First-principles data

*TiBr3 → *TiBr2 + *Br on Al3Ti(110) (Al-terminated)
functional: harmonic transition-state theory on r2SCAN+rVV10//rev-vdW-DF2
remark: the same calculation in rev-vdW-DF2 missed its lab check on barriers; no saddle was found on the path
log10 of the reverse rate constant in s⁻¹ at 300 °C, per site at unit coverages: 12.6

the reaction HCl* → Cl* + H* on Al-terminated θ-CuAl2(001) precovered with 5.5 Cl per nm², 1.46 nm² cell
functional: harmonic transition-state theory on r2SCAN+rVV10//rev-vdW-DF2
remark: the same calculation in rev-vdW-DF2 missed its lab check on clean surfaces' barriers
log10 of the reverse rate constant in s⁻¹ at 300 °C, per site at unit coverages: 0.1

SiBr3CH3* → SiBr2CH3* + Br* on C49 TiSi2(021) (Si-terminated, a < c < b setting)
functional: harmonic transition-state theory on RPBE//rev-vdW-DF2
log10 of the reverse rate constant in s⁻¹ at 300 °C, per site at unit coverages: -0.4
base-10 logarithm of the reactive sticking coefficient at 300 °C: -14.0

the reaction BH2I* → BHI* + H* on Cu(111)
functional: harmonic transition-state theory on rev-vdW-DF2
remark: this method missed its lab check on barriers; only an estimate, as no saddle converged; a reactant or product has no intact minimum
log10 of the reverse rate constant in s⁻¹ at 300 °C, per site at unit coverages: 5.8